According to r²SCAN, IrNiCo₁₀ (P3m1, No. 156) has a magnetization M of 1.59 μ_B/atom.
According to rev-vdW-DF2, rock-salt titanium nitride (Fm3̄m, No. 225) (-0.75% uniaxial deformation along [111]) has a calculated Eg of 0.00 eV. As measured, unstrained TiN (rock-salt (B1), Fm-3m) has a band gap of 0 eV (a metal, no gap).
According to GGA-PBE, zinc-blende ZnTe (+1.2% biaxial strain parallel to (001)) has a strain energy per atom of 1.456 meV atom⁻¹ and an average in-plane stress (σxx + σyy)/2 (tensile > 0) of 0.702 GPa.
At the GGA-PBEsol level, Hf₂SrBaO₆ (P4/mmm, No. 123) (+3% biaxial strain parallel to (110)) shows a strain along the (110) plane normal of -1.959 %.
According to rev-vdW-DF2, WTaSTe3 (P3m1) has an average DOS within approximately ±0.2 eV of the Fermi level of 0.742 states/eV per atom.
At the PET-OMAD-S (machine-learned potential) level, IrPb (R-3m) shows a bulk modulus of 141 GPa.
According to LDA, ZrV3N4 (Pm-3m) (on the lattice of Hf3ZrN4) has a calculated Eg of 0.00 eV.
At the HSE06@PBE level, Sn2S3Se (Cm) (Cm order with 38% unlike pairs) shows a calculated Eg of 1.46 eV.
According to GGA-PBEsol, SiGeO₄ (Cmmm, No. 65) has a formation energy per atom of -2.15 eV/atom.
According to GGA-PBE, ZnCd₅S₆ (Cm, No. 8) has a formation energy per atom of -0.66 eV/atom.
At the GGA-PBEsol level, Ti₇ZrSi₈ (Pmmm, No. 47) shows an a-axis lattice constant of 4.162 angstrom, a cell length b of 7.328 angstrom, a cell length c of 7.635 angstrom, a mass per unit volume of 4.642 g cm⁻³ and an avg. NN distance rNN of 2.617 angstrom.
According to GGA-PBE, Al₄GaPAs₄ (R3m, No. 160) (+2% biaxial (0001) strain at constant perpendicular cell length) (remark: doubtful) has an average ε∞ of 10.31 and a long-wavelength index of refraction (isotropic average) of 3.211.
At the PET-OMat-S (machine-learned potential) level, Sn2GeSi3N8 (Pm) shows a formation energy per atom of -0.42 eV/atom.
According to PBE+D3(BJ), GaScS₃ (P3m1, No. 156) (at a pressure of 0.5 GPa) has an a-axis lattice constant of 3.679 angstrom, a cell length c of 8.824 angstrom, a mass per unit volume of 3.384 g cm⁻³, an avg. NN distance rNN of 2.348 angstrom, a longest S bond length in the first coordination shell of 2.481 angstrom and a dilatation ΔV/V of -1.155 %.
According to GGA-PBEsol, ZnMg₂P₂ (I4/mmm, No. 139) has a cell volume per atom of 20.7 Å3/atom.
At the mBJ level, BiScLi₂S₄ (C2/m, No. 12) (remark: doubtful) shows a me* of 1.12 m_e.